{"compound": "Ag2SnTeSe2", "space_group": "Cmc21", "method": "a fit to the RPA's screening (on r2SCAN's bands)", "inverse range of the screening [Å⁻¹]": 1.16}
{"compound": "α-cadmium diphosphide", "method": "a fit to the RPA's screening (on r2SCAN's bands)", "inverse range of the screening [Å⁻¹]": 1.21}